At the rev-vdW-DF2 level, the band of the O-H stretch of weakly hydrogen-bonded OH bonded to Si (the 3rd highest in wavenumber of 3 such; one mode per cell) at the reacting site after the step Hf-O-H* + HfCl4 → Hf-O-HfCl3* + HCl (earlier: HfCl4 binds at O-H and loses Cl as HCl, then H2O replaces the grafted group's Cl with OH, releasing HCl (three times)) on α-cristobalite SiO2(101) with 4.9 single silanols per nm² (1.6 nm² cell) (remark: such values missed their lab check in r2SCAN+rVV10; the product may have lower forms) shows a harmonic wavenumber of 3494 cm-1.